{"compound": "U2KO6", "space_group": "No. 131", "method": "r2SCAN+U", "cell volume per atom [Å³ per atom]": 16.9}
{"compound": "PdSrBaF6", "space_group": "No. 41", "method": "DFT-r2SCAN", "formation energy per atom [eV per atom]": -3.28}